CrTiSi2C4 (P3m1) by hybrid DFT (HSE06) → volume 11 Å³ per atom
4H-SiC (P63mc), at 15 GPa by DFT (r2SCAN) → lattice constant a 3.017 Å, lattice constant c 9.876 Å, density 3.420 g/cm³, mean distance to the nearest neighbour 1.847 Å, shortest distance from C to its first shell of neighbours 1.846 Å, longest distance from C to its first shell of neighbours 1.856 Å; vs observed: SiC (4H, P63mc) at ambient pressure: a = 3.081, c = 10.085 Å; SiC (mixed 4H and 6H, P63mc) at ambient pressure: density = 3.21 g/cm³ (ceramic, sintered with 1.5 wt% C added, about 0.6 wt% O in powder)
Rh7Ga (Fm-3m), on the lattice of Co7Ga by hybrid DFT (HSE06) → calculated band gap 0.0 eV
Ba2NiLi (R3m) by hybrid DFT (HSE06) → density of states within about 0.2 eV of the Fermi level 0.925 states/eV per atom, mean Fermi velocity 2.832 10⁵ m/s
Tl2TeSeO6F2 (Pm) by DFT (r2SCAN) (remark: doubtful: two programs disagree under PBEsol) → mean distance from Te to its 3 nearest neighbours 1.880 Å
Sc2IrZn (Fm-3m) by vdW-DF-cx (remark: doubtful: it includes the strain energy of another functional's geometry) → formation energy -0.8 eV per atom
Mg2CdHgSe4 (I-4) by hybrid DFT (HSE06) → volume 28 Å³ per atom
Cs2NaAlBr6 (Fm-3m) by r2SCAN+D3(BJ)-ATM → static dielectric constant 7
TaV2N (C2/m) by DFT (r2SCAN) → formation energy -0.8 eV per atom
SrCaPt2Ga (Imm2) by DFT (r2SCAN) → formation energy -1.0 eV per atom
Y2Cu3In (Cm) by DFT (r2SCAN) → formation energy -0.3 eV per atom
ellisite (Tl3AsS3) by PBE0 → calculated smallest direct gap 2.323 eV
SrCu2Sn2 (C2/m), -1% uniaxial strain along [001] by DFT-PBEsol (remark: without LO-TO splitting) → highest zone-center phonon 213 cm⁻¹
W3Ru5 (P-6m2) by PET-OMAD-S (machine-learned potential) → shear modulus (Hill average) 119.1 GPa, Young's modulus (Hill average) 318.9 GPa, elastic constant C11 480.8 GPa, elastic constant C12 293.3 GPa, elastic constant C13 208.2 GPa, elastic constant C33 593.0 GPa
w-aluminum nitride, -1.5% biaxial strain in the (11-20) plane by PBE0 → calculated band gap 6.5 eV; vs observed: unstrained AlN (2H, P63mc): band gap = 6.2 eV (direct)
BaAlAu2Ga (I-4m2) by r2SCAN+D3(BJ)-ATM+SOC → density of states within about 0.2 eV of the Fermi level 0.542 states/eV per atom